Calculated properties

| Compound | Space group | System | Theory | Remark | Result | lab value |
|---|---|---|---|---|---|---|
| Ag5InSn2 | Pmm2 | - | r²SCAN | - | electronic density of states near the Fermi level (within about 0.2 eV) 0.258 states/eV per atom | - |
| FeBr2 | P42/mnm | - | vdW-DF-C09 | not the ground state | electronic density of states near the Fermi level (within about 0.2 eV) 1.238 states/eV per atom; spin polarisation near the Fermi level -99.27 %; maximum site-projected spin moment 3.463 μB | FeBr2 (P-3m1): ordered moment 4.2 μB (for Fe, 4.2 K) |
| Ta3Ti2C5 | C2/m | -1.5% uniaxial strain along [010] | GGA-PBEsol | - | electronic density of states near the Fermi level (within about 0.2 eV) 0.299 states/eV per atom; strain energy per atom 5.661 meV/atom; uniaxial stress (tension positive) -11.03 GPa | - |
| Ru2Pt | P63/mmc | lattice parameters set to Ru2Ni values | LDA (VWN) | - | electronic density of states near the Fermi level (within about 0.2 eV) 0.968 states/eV per atom | - |
| CrFeCo2N4 | Cm | - | r²SCAN | - | electronic density of states near the Fermi level (within about 0.2 eV) 0.684 states/eV per atom | - |
| LuZrPt4 | F-43m | - | rSCAN | - | electronic density of states near the Fermi level (within about 0.2 eV) 0.638 states/eV per atom | - |
| delafossite PdCoO2 | R-3m | -4.5% strain along the [1-100] axis, no transverse cell relaxation | GGA-PBEsol | doubtful | electronic density of states near the Fermi level (within about 0.2 eV) 0.151 states/eV per atom | - |
| AgCu2Sn | Fm-3m | - | PBE+D3(BJ) | - | electronic density of states near the Fermi level (within about 0.2 eV) 0.226 states/eV per atom; mean Fermi speed 11.75 10⁵ m/s | - |
| Ta2HfNbV2C4 | Pm | - | AM05 | - | electronic density of states near the Fermi level (within about 0.2 eV) 0.269 states/eV per atom | - |
| K2TaCl6 | Fm-3m | - | GGA-PBE | - | electronic density of states near the Fermi level (within about 0.2 eV) 0.811 states/eV per atom | - |
| Cu | I4/mmm | - | PBE+D3(BJ) | - | electronic density of states near the Fermi level (within about 0.2 eV) 0.305 states/eV per atom | - |
| face-centered cubic gold | - | - | r²SCAN | - | electronic density of states near the Fermi level (within about 0.2 eV) 0.272 states/eV per atom; mean Fermi speed 14.20 10⁵ m/s | - |